LC-ωPBE predicts that KBi2NbSe6 in C2/m (remark: doubtful) has a theoretical bandgap of 5.09 eV.

evGW@r2SCAN gives α-cristobalite SiO2 a theoretical bandgap of 9.89 eV. Measurements on SiO2 (quartz, P3121) find a band gap of 9.0 eV (approximate).

DFT (LDA) predicts that InGaSb2 in P4/mmm (+3% uniaxial strain along [110], other dimensions held) has a theoretical bandgap of 0.00 eV. Measurements on unstrained Ga0.5In0.5Sb (alloy, F-43m) find a band gap of 0.34 eV.

DFT (LDA) gives IrNi2Si6 in I4/mmm a theoretical bandgap of 0.00 eV.

TASK predicts that Fe3ZnCd2 in P4/mmm has a theoretical bandgap of 0.00 eV.

EV93 predicts that C4O2Se4 in P21/c has a theoretical bandgap of 2.76 eV.

DFT (r2SCAN) gives PtCo3Pd in Imm2 (in the FeCo3Pd lattice) a theoretical bandgap of 0.00 eV.

HSE03 gives Nb6InGa in Pm-3 (+2.4% uniaxial strain along [111]) a theoretical bandgap of 0.00 eV.

optPBE-vdW gives Mn4CoGa in C2/m (remark: doubtful) a theoretical bandgap of 0.00 eV.

HSEsol gives RuTeSe in P2/m a theoretical bandgap of 0.46 eV.

HSE12s gives NbMoAs4 in P2/m (+1.5% [010]/[001] shear strain) a theoretical bandgap of 0.00 eV.

SOGGA gives Cu4CdHgSn2Te8 in Amm2 a theoretical bandgap of 0.00 eV.

DFT (LDA) gives SrNb6O16 in Amm2 a theoretical bandgap of 1.71 eV.

hybrid DFT (HSE06) gives Ba2LaNbO6 in C2/m (-1.5% uniaxial deformation along [010]) a theoretical bandgap of 4.65 eV.

hybrid DFT (HSE06) predicts that Co4NiAl5 in P4/mmm has a theoretical bandgap of 0.00 eV.

revPBE0 predicts that GeSSe in P63mc has a theoretical bandgap of 1.34 eV.